Computed values

Mo2GaC [R3m]
functional: HSE06
average volume per atom: 13.0 Å3/atom

Ta3V2W [Cmmm]
functional: MS1
average volume per atom: 15.9 Å3/atom

BaEu4Ca [P4/mmm]
functional: PBEsol
D_calc: 5.245 g/cm3
average nearest-neighbor distance: 3.764 Å
lattice parameter a: 3.906 Å
lattice parameter c: 16.29 Å
avg. NN distance at the Eu site (14 neighbors): 4.073 Å

Sr2PtAuN [P4/mmm]
functional: r²SCAN
ab-plane electron-phonon resistivity at 300 K: 22.75 μΩ cm
ρ_ph(300 K) along c: 6.379 μΩ cm
total EPC strength λ: 0.238
average distance an electron travels between collisions at 300 K: 13.79 nm

AgHg2GaTe4 [I-42m], (001) plane strained biaxially by +1.2%
functional: r²SCAN
remark: doubtful: the gap is so narrow that the bands may be crossed or inverted
computed VBM–CBM gap: 0.09 eV

Sc2InGa3N6 [P-3m1]
functional: PET-OMAD-S+D3(BJ) (machine-learned potential)
bulk modulus B: 216 GPa

LaPdSi [P-6m2]
functional: r²SCAN
product of resistivity and electron mean free path in the ab plane: 10.99 10⁻¹⁶ Ω m²
(ρλ)_c: 38.51 10⁻¹⁶ Ω m²

RuCo2NiSi8 [P4/mmm]
functional: GFN1-xTB (tight binding)
remark: doubtful: it relaxed to a cell whose proportions differ from the given one's by over 8%
polycrystalline shear modulus in the Voigt-Reuss-Hill approximation: 29.20 GPa
polycrystalline Young's modulus (Hill): 81.59 GPa
C11: 187.5 GPa
C12: 114.0 GPa
C13: 127.8 GPa
C33: 126.3 GPa

TaTiMo10 [C2/m]
functional: r²SCAN
mean Ti–neighbor distance (8 nearest neighbors): 2.744 Å
mean Ta–neighbor distance (8 nearest neighbors): 2.753 Å

L12 LaSn3
functional: WC+SOC
computed VBM–CBM gap: 0.00 eV
observed: band gap 0 eV (a metal, no gap)

TiVC2 [R-3m]
functional: r²SCAN-L
computed VBM–CBM gap: 0.00 eV

VF5 [P4/n]
functional: G0W0+BSE
lowest direct exciton binding energy: 4.283 eV
lowest bright exciton energy: 3.953 eV
BSE refractive index at 589 nm: 1.530

Ba2SrP2O6 [C2/m], fixed Ba2SrB2O6 cell
functional: HSE06
computed VBM–CBM gap: 0.87 eV

HfCoNiSi2 [I-4m2]
functional: HSE12
computed VBM–CBM gap: 0.00 eV

Li6S2Se [I4/mmm]
functional: PBEsol
polarization-averaged long-wavelength refractive index: 2.033
optical birefringence (extraordinary minus ordinary): 0.000

YPd2Sn [Fm-3m]
functional: PET-MAD-S 1.6 (machine-learned potential)
remark: without LO-TO splitting
highest Γ-point phonon frequency: 168 cm-1

N2S3O2 [C2/c]
functional: SCAN+rVV10
computed VBM–CBM gap: 1.50 eV

YCu2GeSi [I4mm]
functional: r²SCAN
electronic DOS in a window of about ±0.2 eV centered on the Fermi energy: 0.217 states/eV per atom

Ba2VSbO6 [Fm-3m]
functional: r²SCAN
remark: doubtful: the run may have ended in a false, metastable or unconverged electronic or spin state; without LO-TO splitting
highest Γ-point phonon frequency: 762 cm-1

HfTiNS [P-3m1]
functional: PBEsol
bulk modulus B: 193 GPa

Sn3S5Se [P31m]
functional: HSE06+D3(BJ)
bulk modulus B: 42 GPa

Au4Ge4Bi3Sb [P3m1]
functional: BEEF-vdW
formation energy: 0.11 eV atom⁻¹

BaSrCdF6 [Imm2]
functional: HSE06
formation energy: -3.44 eV atom⁻¹

Ti2MoZr6N3 [C2/m]
functional: HSE06
computed VBM–CBM gap: 0.00 eV